First-principles data

1. platinum gallium arsenide (Pt5GaAs) in P4/mmm: r2SCAN theoretical band gap 0.00 eV
2. potassium scandium neptunium sulfide (K3Sc3NpS8) in R-3m: HSE06 theoretical band gap 2.84 eV
3. Rb2GdTbTe4 in P-3m1: HSE06 (remark: 4f levels left out) theoretical band gap 1.98 eV
4. Pb2HgNpO6 in R3: HSE06 theoretical band gap 2.69 eV
5. CdCu2Se2SnTe2 in Fmm2: HSE06 theoretical band gap 0.49 eV
6. Ga2GeO5 in Cmcm: GW (G0W0@r2SCAN) theoretical band gap 5.24 eV
7. HoLiO12P4 in C2/c: HSE06 (remark: 4f levels left out) theoretical band gap 8.10 eV
8. cerium protactinium oxide (Ce6PaO12) in R-3: HSE06 theoretical band gap 0.00 eV
9. As3GeLa6S2 in C2/m: r2SCAN+rVV10 theoretical band gap 0.00 eV
10. Cu2ZnGeTe2S2 in Fmm2: r2SCAN theoretical band gap 0.00 eV
11. PdSbTe in P21/c: HSE06 theoretical band gap 0.00 eV [experiment: PdSbTe (cobaltite type): band gap = 0 eV (a metal, no gap)]
12. Pd6Au2Sn in P42/mnm: HSE06 theoretical band gap 0.00 eV
13. Hf2Pd2Au intermetallic in Cmcm: r2SCAN theoretical band gap 0.00 eV
14. AgFHO in P212121: HSE06 theoretical band gap 1.72 eV
15. calcium iridium germanide (CaIrGe) in P21/c: r2SCAN theoretical band gap 0.00 eV
16. PbPuF6 in R-3m: HSE06 theoretical band gap 3.79 eV